Cu adatom on Hf(0001) by RPBE (remark: the same calculation in r2SCAN+rVV10 missed its lab check on metal adatoms; the slab's magnetism may be an artefact) => adsorption energy relative to the free atom (negative = bound) -3.209 eV
NMe3 adsorbed on bare NiSi(010), in the setting Pnma, whose b is the shortest axis, intact molecule, surface coverage 0.89 nm^-2 by rev-vdW-DF2 (remark: the thin slab distorts) => shortest adsorbate–surface N–Si distance 2.09 Å
wurtzite zinc monoxide, point defect Pt_{Zn} by DD-RSH-CAM => highest stable charge state 3 e, q_min (lowest stable charge state) -1 e
reaction Si(CH3)3(OSiH3) + H2SO4 → Si(CH3)3(OS(O)2(OH)) + SiH3(OH) in aqueous solution, 1 M undissociated species in pure water, implicit solvent only by ωB97M-V/SMD//B3LYP-D4 (remark: checked against only a few measurements) => G(products) − G(reactants) at 25 °C -4.0 kJ mol⁻¹, electronic energy change of the reaction -6.0 kJ mol⁻¹